Calculated properties

V4CrMn5 (P4/mmm) | r²SCAN | K0 92 GPa
trigonal KNaPuF6 (P-31c) | r²SCAN | DOS effective mass md* of the conduction band 25 mₑ | conduction band effective density of states Nc at 300 K 3.2e+21 cm^-3 | energy offset of the next same-spin conduction band 0.00 eV | opposite-spin CB edge relative to the overall CB minimum 0.96 eV | mh* (DOS) 23 mₑ | valence band effective density of states Nv at 300 K 2.7e+21 cm^-3
monoclinic Cs3TlCe2Te6 (C2/m) | r2SCAN+rVV10 | mean net atomic charge of Cs from Bader analysis 0.76 e | mean net atomic charge of Tl from Bader analysis 0.43 e | mean net atomic charge of Ce from Bader analysis 1.71 e | mean net atomic charge of Te from Bader analysis -1.02 e
hexagonal Ce2ScB6C3 (P6/mmm) | r²SCAN | Vzz at the Sc nucleus -0.06 ×10²¹ V/m² | scandium electric field gradient (EFG) asymmetry parameter 0.00 | unsigned quadrupole coupling constant (QCC) of Sc 0.301 MHz | maximum scandium nuclear quadrupole resonance (NQR) frequency 0.065 MHz | Vzz at the B nucleus 1.17 ×10²¹ V/m² | boron electric field gradient (EFG) asymmetry parameter 0.76